Crystal; System; Method; Remark; Initial-state Se 3d core-level shift (CLS) in binding energy vs. pristine bulk, mean over 2 atoms 1.2 Å from the defect centre [eV]; Initial-state Zn 2p core-level shift (CLS) in binding energy vs. pristine bulk, mean over 2 atoms 2.6 Å from the defect centre [eV]; Initial-state Zn 2p core-level shift (CLS) in binding energy vs. pristine bulk, mean over 2 atoms 3.0 Å from the defect centre [eV]; Initial-state Se 3d core-level shift (CLS) in binding energy vs. pristine bulk, mean over 2 atoms 3.8 Å from the defect centre [eV]; Initial-state Se 3d core-level shift (CLS) in binding energy vs. pristine bulk, mean over 2 atoms 4.1 Å from the defect centre [eV]; Initial-state ΔEB(Se 3d) w.r.t. perfect crystal (avg. of 2 atoms at r = 4.2 Å from defect center, lower-valued of 2 site types at this r) [eV]
zinc blende ZnSe; selenium self-interstitial, charge 0; DFT (r2SCAN); such values missed their lab check, which had only other elements; -0.17; -0.09; 0.01; 0.00; -0.14; -0.08